{"compound": "P substituting for Al at the coincidence interface of RuAl(110) with N-terminated TiN(111)", "system": "one solute atom per 1.64 nm², matched at 13:21 surface cells, rotated by 11.3°, TiN strained by 1.7% and -1.2%", "method": "RPBE", "remark": "not checked against measurements; an idealized interface, with no sites tried inside the TiN", "E_seg,min (from a substitutional site in bulk RuAl, negative if bound) [eV]": 0.02}
{"compound": "Rh(CH₂CHCH₂)(CO)₂* on Rh(100)", "method": "detailed balance with unit sticking on optB88-vdW//rev-vdW-DF2", "remark": "the same calculation in rev-vdW-DF2 missed its lab check on binding energies", "log10(k_des/s⁻¹) at 200 °C": -19.4, "log10(k_des/s⁻¹) at 300 °C": -12.7, "log10(k_des/s⁻¹) at 400 °C": -8.1}
{"compound": "PtSSe (Se-Pt-S from the bottom) on GaS bilayer in AbbA AcB stacking", "system": "registry given bottom first, anions in caps, strained to a shared lattice constant a", "method": "LDA", "remark": "not checked against measurements", "stacking energy relative to AbbA BaC [meV per unit cell]": 57.09, "interlayer separation measured between the facing planes of atoms [angstrom]": 3.728, "electrostatic potential jump from the vacuum below to the vacuum above [mV]": -744.5}
{"compound": "short-circuited metal-insulator-metal stack (metal: Al(111), insulator: wurtzite AlN(0001))", "system": "8 cation planes thick, fcc Al strained to fit the film, abrupt single-domain model, polarized from bottom to top, with one N vacancy in the layer of cation plane 7 from the bottom, one per 58 Å², neutral cell, planes counted from the interface that the polarization points away from", "method": "r2SCAN+rVV10", "remark": "not checked against measurements; an electrode reconstructed", "DOS at the Fermi level in cation layer 1 [per eV per cation]": 0.0036, "DOS at the Fermi level in cation layer 2 [per eV per cation]": 0.00033, "DOS at the Fermi level in cation layer 3 [per eV per cation]": 3.4e-05, "DOS at the Fermi level in cation layer 4 [per eV per cation]": 1.2e-05, "DOS at the Fermi level in cation layer 5 [per eV per cation]": 0.00010, "DOS at the Fermi level in cation layer 6 [per eV per cation]": 0.00061}
{"compound": "initially clean Si(100)-p(2×2) (asymmetric dimers) with 6.8 HCl/nm² added", "system": "recoil ejection of H from the surface, primary knock-on atom H, 1.87 Å deeper than the outermost atom, 1 H–Si bond to the slab, directed along the normal toward vacuum, 1.18 nm² cell, 0 K", "method": "r²SCAN", "remark": "this method missed its lab check on differences between elements' cohesive energies", "energy to remove a neutral H atom to infinity without relaxation [eV]": 3.45}
{"compound": "Ni substituting for one Al atom at a depth of 2.9 Å in Al-terminated NiAl(100)", "method": "RPBE on rescaled rev-vdW-DF2 geometries", "remark": "the same calculation in rev-vdW-DF2 missed its lab check on pure metals; the clean slab may be magnetic", "formation energy of substitutional Ni with respect to elemental solid Al and ferromagnetic bulk Ni [eV]": 0.74}
{"compound": "C interstitial near the SiO₂/4H-SiC(11̄00) interface", "system": "0.9 Å into the 4H-SiC from interface 1, bonded to 3 C at charge +2, bonded to 3 C + 1 Si at charge -2", "method": "HSE", "remark": "one site in one model; one charge is only metastable; includes a wider rearrangement of the stack; the defect moves or rebonds away from this site; this method missed its lab check", "trap energy ET − EV for the -1/-2 transition, with EV of 4H-SiC [eV]": 3.43, "ε(-1/-2) relative to the conduction band minimum of 4H-SiC, measured downward [eV]": -0.29, "thermodynamic transition level ε(-1/-2) relative to the valence band maximum of amorphous SiO₂ [eV]": 5.57, "EC − Et (-1/-2, a-SiO₂) [eV]": 1.90}
{"compound": "loss of one Cl atom from adsorbed AlHCl to the Al/Ru-terminated RuAl(110) surface, leaving AlH* and Cl*", "method": "harmonic transition-state theory on RPBE//rev-vdW-DF2", "base-10 logarithm of the forward reaction rate constant in s⁻¹ at 200 °C": 0.9, "base-10 logarithm of the forward reaction rate constant in s⁻¹ at 300 °C": 2.9, "base-10 logarithm of the forward reaction rate constant in s⁻¹ at 400 °C": 4.3, "log10 kb (s⁻¹ per site, unit coverages) at 300 °C": 12.2}
{"compound": "reaction H₂* → 2 H* on Ru(101̄5) precovered with 2.4 PhEt per nm²", "system": "1.69 nm² cell, PhEt: ethylbenzene", "method": "harmonic transition-state theory on r2SCAN+rVV10//rev-vdW-DF2", "remark": "the same calculation in rev-vdW-DF2 missed its lab check on clean surfaces' barriers; getting through the layer probably has a higher barrier; no saddle, as the path falls straight to the products", "log10 kb (s⁻¹ per site, unit coverages) at 300 °C": 1.4, "log10 of the reactive uptake coefficient at 300 °C, excluding site blocking by the layer": -0.8}
{"compound": "IGZO", "space_group": "P2/m, No. 10", "system": "Mg_Zn–Zn_Ga pair, cation-ordered structure, total magnetic moment 1 μB for q = 0 and 0 μB for q = -1", "method": "DD-r2SCAN", "remark": "such values missed their lab check", "spectral width of the emission at T = 0 K (e⁻ capture, initial q = 0) [eV]": 0.52}
{"compound": "hexagonal lanthana", "system": "point defect Co_La, charge +2, spin 3, about Cs symmetry, nucleus: La with 7 O at 2.32 to 2.69 Å, 5.98 Å from the atom with the most spin", "method": "HSE", "remark": "hardly checked against measurements for such a metal; a lower, rearranged state exists; the isotropic part lacks core polarization", "principal ¹³⁹La hyperfine coupling of smallest magnitude [MHz]": -4.61, "¹³⁹La A-tensor principal component (intermediate in magnitude) [MHz]": -4.61, "largest-magnitude principal value of the HFC tensor A(¹³⁹La) [MHz]": 9.56}
{"compound": "bare β-Mo2N(001)", "system": "ordered monolayer of the carboxylic acid C5H10O2 (R-COOH → RCOO* + ½ H2, R = butyl)", "method": "BEEF-vdW on rev-vdW-DF2 geometries", "remark": "this kind of calculation missed its lab check; r2SCAN+rVV10's magnetism here may be an artefact", "grafting density σ with the lower energy per molecule (tested at 3.69 and 5.54) [molecules/nm²]": 3.69}
{"compound": "clean (111) facet of bixbyite-structured In₂O₃", "system": "Cl atom (in ClF; bonded to F, and to O of the surface) of reacted ClF3 (split into ClF2 (on In and O) and F (on In)), adsorbed at an areal density of 0.56/nm²", "method": "HSE06 ΔSCF on r2SCAN+rVV10 geometries", "remark": "its lab check passed, but had no case like this; other products may be lower; less sure, as electrons probably drifted into a level that the hole pulls down", "Cl 2p3/2 BE (vs. E_vac of the adsorbate-free surface, one-point calibration to experiment) [eV]": 209.57}
{"compound": "initially bare Al(110), then modified (added F: 4.4 per nm²)", "system": "recoil ejection of F from the surface, kick along the outward normal to the F atom, which has 1 F-Al bond to the surface and is outermost, 0.90 nm² cell at 0 K, one trajectory after a recoil of 8.506 eV", "method": "r2SCAN molecular dynamics", "attractive force drawing F back to the surface after 6.01 fs [eV/Å]": 4.37, "attractive force drawing F back to the surface after 13.02 fs [eV/Å]": 3.76, "attractive force drawing F back to the surface after 20.02 fs [eV/Å]": 2.91, "attractive force drawing F back to the surface after 30.24 fs [eV/Å]": 1.46, "attractive force drawing F back to the surface after 42.34 fs [eV/Å]": 0.75, "attractive force drawing F back to the surface after 55.81 fs [eV/Å]": 0.16}
{"compound": "gas-phase dissociation ZrF4(NCMe)⁻ (rearranged) → ZrF3(NCMe) + F⁻", "system": "NCMe: acetonitrile", "method": "ωB97M-V//ωB97X-D3(BJ)", "remark": "not checked against measurements; the ion may have a lower form", "D(0 K) [eV]": 3.70}
{"compound": "second intermediate in the aqueous cleavage of the Si-Si bond of SiH-Si at a corner of a ten-atom cage cut from silicon and capped with H, as on a (111) face (a cluster model of silicon) by OH⁻", "system": "3 further explicit waters, etchant at 1 mol/L, associative path; at this point: with the bond broken and a new group on the center", "method": "ωB97M-V/SMD//B3LYP-D4", "WBI of the Si–Si bond to the leaving group": 0.36, "central Si atomic charge (IAO) [e]": 0.58, "IAO partial charge of the leaving silicon atom [e]": -0.17, "Wiberg bond order (WBO) of the new silicon–oxygen bond": 0.56}
{"compound": "polar Pca2₁ phase of ZrO₂ with 3.12 cat.% Ba and 3.12 cat.% Mo", "system": "mechanically free, single SQS configuration Zr₃₀BaMoO₆₄, uniform polarization flip, spacer layers turn polar and polar layers turn into spacers", "method": "LDA", "remark": "not checked against measurements", "ferroelectric switching barrier [meV per formula unit]": 29.1, "reaction energy of polarization switching, E_final − E_initial, without dopant rearrangement [meV per formula unit]": -0.2, "½ΔP on switching, c-axis component [μC cm⁻²]": 55.6}
{"compound": "amorphous indium gallium oxide with an atomic In:Ga ratio of 1:1", "system": "O atom (neighbours Ga at 1.83 Å (which has 4 O), In at 2.06 Å (5 O), In at 2.26 Å (5 O); 3.36 Å from the defect) at an O vacancy with one H 3.7 Å away (charge -1; as H on metal; the missing O was bonded to 1 In and 2 Ga; the metals nearest to the vacant site are In at 1.5 Å, In at 2.0 Å, In at 2.4 Å, In at 3.3 Å and Ga at 3.3 Å)", "method": "HSE06 on r2SCAN geometries", "remark": "such values missed their lab check; a learned potential made the glass; it may ionize in a larger cell; metals trap two of the electrons, and in HSE06 such forms are almost never as stable as charge +1", "¹⁷O NMR quadrupolar coupling parameter C_Q [MHz]": 4.27, "asymmetry parameter η of the electric field gradient tensor": 0.58}
{"compound": "amorphous In-Ga-Zn oxide (In:Ga:Zn = 3:2:1)", "system": "Zn atom (bonded to 4 O; 3.56 Å from the defect) at an O vacancy (charge 0; the missing O was bonded to 3 In and 1 Zn; nearest metals In at 1.9 Å, Zn at 1.9 Å, In at 2.1 Å, In at 3.2 Å and Zn at 3.5 Å)", "method": "HSE06 on r2SCAN geometries", "remark": "such values missed their lab check; a learned potential made the glass; it may ionize in a larger cell", "⁶⁷Zn quadrupolar coupling constant C_Q [MHz]": -20.7}
{"compound": "Ge–O bond scission by HF in water for GeH₂(GeH₃)–OH (a cluster model of Ge)", "system": "microsolvated by 3 extra waters, 1 mol/L etchant, associative route", "method": "LC-ωPBE-D3(BJ)/SMD//B3LYP-D4", "remark": "this method missed its lab check; no saddle was found, so a constrained structure stands in for it", "ΔG(isolated reactants → transition state 2) for cleavage of the Ge–O bond at 25 °C [kJ/mol]": 14.2}
{"compound": "germanium-doped BAs (F-43m) with a dopant concentration of 5.7×10²⁰ atoms/cm³ (1.56% of the arsenic replaced)", "system": "periodic dopants in the neutral charge state, lattice vectors of the r2SCAN-relaxed undoped host, spin-orbit effects omitted", "method": "HSE06 on r2SCAN geometries", "remark": "this method missed its lab check", "optical m* (undoped host, RBA, same hole density p) [m0]": 0.334, "unscreened intraband plasma energy ħω_p of the dopant-free host with the Fermi level rigidly shifted to the same hole density [eV]": 1.53}
{"compound": "the reaction C2H4* → CH2CH* + H* on Si/Ti-terminated Ti5Si3(0001)", "method": "harmonic transition-state theory on optB88-vdW//rev-vdW-DF2", "remark": "the same calculation in rev-vdW-DF2 missed its lab check on barriers; the program warned about an electronic state", "base-10 logarithm of the forward reaction rate constant in s⁻¹ at 200 °C": 5.5, "base-10 logarithm of the forward reaction rate constant in s⁻¹ at 300 °C": 6.8, "base-10 logarithm of the forward reaction rate constant in s⁻¹ at 400 °C": 7.7, "log10 kb (s⁻¹ per site, unit coverages) at 300 °C": -2.9, "log₁₀ of the surface reaction probability per collision from the gas phase at 300 °C": 0.0}
{"compound": "(CH₃)₃CNH₂ on Mo(110) with 2.7 preadsorbed CH₂CHCH₂ per nm²", "system": "1.12 nm² surface supercell", "method": "rev-vdW-DF2", "remark": "this method missed its lab check on clean surfaces", "adsorption energy (negative values indicate binding) [eV]": -0.89, "adsorption energy difference from the bare surface (positive if weaker) [eV]": 0.45}
{"compound": "fluorite calcium fluoride", "system": "Mg hopping between interstitial positions, path: the lowest for long-range travel, charge +2", "method": "r²SCAN", "remark": "not checked against measurements", "activation energy for migration [eV]": 2.14}